Calculated properties

Sr4Al6O12(SO4) (I-43m) by DFT-r2SCAN => Al 3p orbital occupancy per atom 0.7, band center ε_3p − E_VBM of occupied Al states -2.87 eV, S 3p orbital occupancy per atom 1.2, band center ε_3p − E_VBM of occupied S states -6.11 eV, O 2p orbital occupancy per atom 5.2, band center ε_2p − E_VBM of occupied O states -2.06 eV
NiAuZn6 (P4/mmm) by DFT-r2SCAN => d_NN(Ni–Zn) 2.60 Å, Zn–Zn nearest-neighbor distance 2.60 Å, d_NN(Au–Zn) 2.68 Å
CoPd2Pt6 (P-6m2) by DFT-r2SCAN => plasma energy 6.38 eV, rms electron group velocity at E_F 4.66 ×10⁵ m/s, ρ_0λ product 6.71 ×10⁻¹⁶ Ω m², ħω_p,min 2.82 eV, highest plasma frequency ω_p in any direction 7.55 eV, electrical resistivity times electron mean free path (ρ·λ) for transport along the best axis 4.87 ×10⁻¹⁶ Ω m²
C2HfTa (R-3m) by DFT-r2SCAN => hyperbolic bandwidth 0.00 eV, mean imaginary dielectric constant ε₂ due to interband transitions at wavelengths of 800 to 2500 nm 12
GaIr2Sc4Zn (R-3m) by DFT-r2SCAN => stiffness matrix element C11 208 GPa, stiffness matrix element C12 94.7 GPa, stiffness matrix element C13 84.9 GPa, stiffness matrix element C33 215 GPa, stiffness matrix element C44 47.4 GPa, stiffness matrix element C14 -13.5 GPa
C2AS (Ca2Al2SiO7) (P2_1) by DFT-HSE06 => calculated E_g^dir 6.49 eV, calculated band gap with SOC 6.12 eV [experiment: Ca2Al2SiO7 (tetragonal, P-421m): optical gap 5.74 eV (powder, host absorption edge, undoped, diffuse reflectance)]
scandium monogermanide (ScGe) (Pnma) by DFT-r2SCAN => L* value 73, color coordinate a* -3, b* 1, chroma C* 3
Rh2MnAl (P4/mmm) by DFT-r2SCAN => wavelength of the reflectance dip 430 nm, dip reflectance 43 %